r²SCAN predicts that Cd$_7$Si (space group P4/mmm) has a formation energy of 0.17 eV/atom.
RPBE predicts that SrAl$_2$HfO$_6$ (space group R32) has a theoretical smallest direct gap of 3.669 eV.
GGA-PBEsol predicts that Fe$_2$CoNi (space group Pmmm) has a density of states within about 0.2 eV of the Fermi level of 1.069 states/eV per atom, a mean Fermi velocity of 2.868 10⁵ m/s, a spin polarisation near the Fermi level of -40.47 % and a largest spin moment on one atom of 2.484 μB.
PBE+D3(BJ) predicts that ordered Ge$_{0.5}$Si$_{0.5}$C (space group P$\bar{6}$m2) (+1.5% biaxial strain in (0001), no Poisson relaxation) has an energy relative to the unstrained cell of 12.05 meV/atom and a mean in-plane stress, positive in tension of 8.609 GPa.